- KSrHgSb in P-43m: DFT-PBEsol minimum optical phonon frequency ω_min at the Γ point (imaginary modes negative) 23.06 cm⁻¹, birefringence n∥ − n⊥ relative to the optic axis 0.000
- ordered Zr0.5Ti0.5PdSi in P-4m2: SevenNet-l3i5 (machine-learned potential) minimum optical phonon frequency ω_min at the Γ point (imaginary modes negative) 74.49 cm⁻¹
- FePt2Ni in P2/m: EAM (force field) minimum optical phonon frequency ω_min at the Γ point (imaginary modes negative) 64.77 cm⁻¹
- Al5N2P2Bi in I-4m2: PET-OMat-S (machine-learned potential) minimum optical phonon frequency ω_min at the Γ point (imaginary modes negative) 43.98 cm⁻¹